First-principles data

- BSG oxide with a 4:15 B-to-Si atomic ratio (simulation cell Si30B8O72), reaction Si-O + NH3 → Si-NH2 + H-O of one molecule with one Si-O bond, at one 1.63 Å bond picked for a low transition state and for a low product, with the attacked Si bonded to 4 O, and the leaving O to 1 B and 1 Si at an angle of 137° to the bond, at the transition state: r2SCAN+rVV10 (remark: the glass is a bond-switching model) net Bader charge of the silicon atom under attack 3.23 e, AIM charge on the departing oxygen atom -1.55 e, atoms-in-molecules (AIM) net charge of the molecule's nitrogen -1.53 e, Bader charge on the transferred H atom 0.57 e
- amorphous SiO2 with one OH group to six Si (modelled as Si36O75H6), reaction Si-OH + H2S → Si-SH + H2O of one molecule with one Si-OH bond, at one 1.61 Å bond picked for a low transition state, with the attacked Si bonded to 4 O, and the leaving O to 1 H and 1 Si at an angle of 125° to the bond, at the transition state: r2SCAN+rVV10 (remark: the glass is a bond-switching model; the highest of 2 saddles) net Bader charge of the silicon atom under attack 3.20 e, AIM charge on the departing oxygen atom -1.43 e, atoms-in-molecules (AIM) net charge of the molecule's sulfur -0.51 e, Bader charge on the transferred H atom 0.59 e
- amorphous carbon-doped silicon oxide (SiCOH) with a methyl/Si molar ratio of unity (represented by Si22C22O33H66), reaction Si-O + CH3OH → Si-OCH3 + H-O of one molecule with one Si-O bond, product of attack on Si bonded to 3 O and 1 C at one representative 1.63 Å bond, displacing O bonded to 2 Si at 130° to that bond: r2SCAN+rVV10 (remark: the glass is a bond-switching model) net Bader charge of the silicon atom under attack 3.15 e, AIM charge on the departing oxygen atom -1.47 e, atoms-in-molecules (AIM) net charge of the molecule's oxygen -1.38 e, Bader charge on the transferred H atom 0.64 e
- MgSiO3 in the amorphous state, reaction Si-O + H2 → Si-H + H-O of one molecule with one Si-O bond, at one 1.65 Å bond picked for a low transition state, with the attacked Si bonded to 4 O, and the leaving O to 1 Si and 2 Mg at angles of 93° and 113° to the bond, at the transition state: r2SCAN+rVV10 (remark: a learned potential made the glass; other bonds change too; the highest of 2 saddles) net Bader charge of the silicon atom under attack 3.16 e, AIM charge on the departing oxygen atom -1.47 e, atoms-in-molecules (AIM) net charge of the molecule's attacking hydrogen -0.73 e, Bader charge on the transferred H atom 0.62 e